First-principles data

compound & system & theory & remark & (0/-1) defect level above E$_V$ of β-Ga$_2$O$_3$ [eV] \\
\hline
a Ga vacancy with added H near the interface of amorphous SiO2 on β-Ga2O3(-201) & 2.5 Å into the β-Ga2O3 from interface 1 & r2SCAN & one site in one model; a metastable level in HSE06; includes a wider rearrangement of the stack; the same calculation in HSE06 missed its lab check & 1.62 \\